Simulation summary

| Crystal | System | Method | Remark | Internuclear distance of the sulfur-hydrogen bond [angstrom] | Adsorbate–surface S–La bond length [angstrom] | Smallest hydrogen–acceptor separation in hydrogen bonds donated to this atom by oxygen [angstrom] | Vertical offset Δz from the highest non-H atom of the pre-adsorption surface [angstrom] |
|---|---|---|---|---|---|---|---|
| hydroxyl-terminated hexagonal La₂O₃(0001) with a surface OH density of 10.0 nm⁻² | S atom (in SH; bonded to H, and to La of the surface; accepting 5 H bonds from O) of reacted H2S (split into SH (on La) and H (on O)), coverage 0.83 × 10¹⁴ cm⁻² | r²SCAN+rVV10 | one of several forms of this termination; the surface is metastable, as it has a lower form; other products may be lower | 1.34 | 3.17 | 2.35 | 1.4 |